Calculated properties

According to PET-OMAD-S (machine-learned potential), Pt3 Si4 W1 (space group Pm, monoclinic) (remark: without LO-TO splitting) has a highest zone-center phonon of 411 cm⁻¹.
According to DFT-LDA, NaNbO3 (space group R3c) (remark: doubtful) has a mean distance to the nearest neighbour of 1.979 Å.
At the AM05 level, Ga1 Li1 Te2 (space group R3m, rhombohedral) (remark: doubtful) shows a density of states within about 0.2 eV of the Fermi level of 0.055 states/eV per atom.
According to SevenNet-l3i5 (machine-learned potential), Be1 F6 Pd1 (space group R-3, rhombohedral) has a volume of 10.5 Å³ per atom.